First-principles data

At the HSE06+D3(BJ)//r2SCAN+rVV10 level, bare anatase TiO2(101) (remark: a thin slab's edges, which may be those of its other face) shows a valence band maximum relative to the vacuum level of -8.47 eV and a conduction band minimum relative to the vacuum level of -4.58 eV.